Formula & Symmetry & System & Method & Remark & Result \\
\hline
NbMoWReSe₈ & No. 25 & under biaxial strain of +1.5% in the (010) plane, other dimensions fixed & HSE06+D3(BJ) & - & electronic density of states near the Fermi level (within about 0.4 eV) 0.260 states/eV per atom; elastic strain energy 5.428 meV per atom; direction-averaged in-plane stress σ_ip (positive for tension) 3.088 GPa \\
Ba2BiNbO6 & P-1 & - & r²SCAN & doubtful & direction-averaged hole mass m_h (harmonic mean) 0.397 m_0 \\
Sb₃AsN₁₂ & No. 160 & - & rev-vdW-DF2 & - & ΔE_f 1.1 eV/atom \\
wurtzite InN & P63mc & +1.5% biaxial strain in the (0001) plane & GGA-PBEsol & - & lowest q = 0 optical phonon frequency ν_opt (minus sign if imaginary) 86.83 1/cm \\
indium tellurate (In₂TeO₆) & No. 64 & in the Bi₂TeO₆ lattice & GGA-PBEsol & - & calculated VBM–CBM gap 0.0 eV \\
hexagonal NiSe & P63/mmc & - & r²SCAN & - & bulk modulus K 125 GPa \\
Ni₇Ge & No. 225 & - & GGA-PBEsol & - & volume 11 A^3/atom \\
K₄Ag₃AuZr₂S₈ & No. 5 & - & GGA-PBEsol & - & electron band mass 0.36 m_0 \\
C₆H₅FN₂ & No. 2 & - & HSE06+D3 & - & volume 10 A^3/atom \\
Au₂In₃Sb₂ & No. 42 & in the Au₂In₃Bi₂ lattice & r²SCAN & - & electronic density of states near the Fermi level (within about 0.2 eV) 0.431 states/eV per atom \\
Lu2Pt2O7 & Fd-3m & -1.2% biaxial strain in the (111) plane & GGA-PBEsol & - & direction-averaged hole mass m_h (harmonic mean) 1.334 m_0; median ħω of optical transitions 5.521 eV; elastic strain energy 4.380 meV per atom; direction-averaged in-plane stress σ_ip (positive for tension) -4.853 GPa \\
tetragonal CHN & No. 107 & - & optB86b-vdW & - & electron band mass 1.08 m_0 \\
Hf₂Ir₂CoNiAl₂ & No. 115 & +1% axial strain in the [100] direction & SevenNet-l3i5 (machine-learned potential) & - & elastic strain energy -1.311 meV per atom; axial stress under uniaxial loading (tensile positive) -0.670 GPa \\
Cs2HfClBr5 & I4mm & - & GGA-PBEsol & - & Hill shear modulus 6.18 GPa; Young's modulus E in the Hill approximation 15.62 GPa; single-crystal elastic constant C11 20.11 GPa; single-crystal elastic constant C12 5.06 GPa; single-crystal elastic constant C13 7.96 GPa \\
Sn₄CdSe₂Te₃ & No. 160 & - & GGA-PBEsol & - & calculated VBM–CBM gap 0.0 eV \\
Y6Fe4AgAu & I4/mmm & - & MACE-MPA-0 (machine-learned potential) & - & ΔE_f -0.1 eV/atom \\
Ta₄Ru₅ & No. 139 & - & PET-OMat-S (machine-learned potential) & - & volume 16 A^3/atom \\
RbAlAsH & No. 186 & - & HSE & - & single-crystal elastic constant C33 52.88 GPa; single-crystal elastic constant C44 21.93 GPa; Poisson's ratio (Hill) 0.227; longitudinal sound velocity v_l (polycrystalline) 4.527 km s⁻¹; transverse sound velocity v_t of the polycrystalline aggregate 2.691 km s⁻¹; θ_D from elastic constants 310.5 K \\
VBr₂Cl & No. 40 & in the TiBr₂Cl lattice & r²SCAN & - & electronic density of states near the Fermi level (within about 0.2 eV) 0.476 states/eV per atom; spin polarization around the Fermi energy 100 %; largest local spin magnetic moment μ_spin 1.854 μ_B \\
strontium hexafluorogermanate (SrGeF₆) & No. 225 & - & HSE & - & ΔE_f -3.2 eV/atom \\
La₃ScPt₄ & No. 123 & - & r²SCAN & - & single-crystal elastic constant C44 14.51 GPa; Poisson's ratio (Hill) 0.403; longitudinal sound velocity v_l (polycrystalline) 3.383 km s⁻¹; transverse sound velocity v_t of the polycrystalline aggregate 1.363 km s⁻¹; θ_D from elastic constants 162.6 K \\
Li2HgBr4 & I-4 & - & GGA-PBEsol & - & volume 28 A^3/atom \\
Ca₆SO₂Br₆ & No. 162 & in the Ca₆SO₂Cl₆ lattice & MGGAC & - & calculated minimum direct band gap 4.391 eV \\
TiNi₇ & No. 187 & in the VNi₇ lattice & AM05 & doubtful & electronic density of states near the Fermi level (within about 0.2 eV) 1.602 states/eV per atom; spin polarization around the Fermi energy -29.39 % \\